DFT results

Crystal  Space group  System  Theory  Surface energy σ [J/m²]
Au2Sb2Sn  #166  (11-20) slab, 8.2 Å film  r²SCAN  0.54